Simulation summary

DFT-HSE06 gives the Sn_In-Sn_In complex in zinc-blende InP (F-43m) (remark: shallow levels aren't counted) an only stable charge of 2 e.
r2SCAN+rVV10 with HSE06 band edges gives the point defect Pᵢ in black P (in the growth that favours it most) (remark: further charges may be stable) a formation energy with Fermi level at valence band top (charge 0) of 2.23 eV, a formation energy with Fermi level at valence band top (charge -1) of 2.26 eV and a formation energy with Fermi level at valence band top (charge -2) of 3.49 eV.
r2SCAN+rVV10 with HSE06 band edges gives the point defect Ge_As in LiBaAs (P-6m2) (in the growth that favours it most) a formation energy with Fermi level in mid gap of 0.82 eV.
r2SCAN+U predicts that the (10-11) surface of CsNiF3 (R-3m) (ending in CsF over Cs, from the bulk band edges) has an ionization potential of 5.75 eV.
DFT-r2SCAN predicts that the (103) surface of Y3Ni4B4C3 (I4/mmm) (ending in half a plane of Y over Y and Ni) has an outer atoms move out from slab middle (Y) of -0.26 Å.
r2SCAN with HSE06 band edges gives the point defect Siᵢ in reidite (ZrSiO₄) (in the growth that favours it most) (remark: further charges may be stable) a formation energy with Fermi level at valence band top (charge +4) of -9.68 eV, a formation energy with Fermi level at valence band top (charge +3) of -5.30 eV, a formation energy with Fermi level at valence band top (charge +2) of -1.34 eV, a formation energy with Fermi level at valence band top (charge +1) of 3.55 eV and a formation energy with Fermi level at valence band top (charge 0) of 8.14 eV.
DFT-r2SCAN predicts that a neutral C vacancy in monoclinic Nb6C5 (C2/m) (site 2a at 0 0 0, C-rich) has a formation energy of 1.21 eV.
r2SCAN+rVV10 with HSE06 band edges predicts that Li on Zn's site in CdZn4Te4Se (Imm2) (site 4d at 0 0.4 0.03, in the growth that favours it most) has a formation energy with Fermi level at valence band top (charge 0) of 0.99 eV and a formation energy with Fermi level at valence band top (charge -1) of 1.03 eV.
r2SCAN+rVV10 with HSE06 band edges gives the point defect Fe_Pd in PdSeO₃ (C2/m) an emission width at 300 K (electron capture at charge +1) of 0.28 eV.
DFT-HSE06 predicts that interstitial H diffusion in La₂O₃ (P-3m1) (hexagonal, -1 charge state) has a migration barrier (within the (0 0 1) plane) of 1.16 eV.
DFT-r2SCAN predicts that the point defect V_Sc[0] in Sc₂GeTe (P6₃/mmc) (Sc-rich) has a formation energy of 4.37 eV.
DFT-r2SCAN predicts that the (100) facet of Fe₃Co (I4/mmm) (Fe₃Co-terminated, with Fe₃Co beneath) has a work function of 4.89 eV.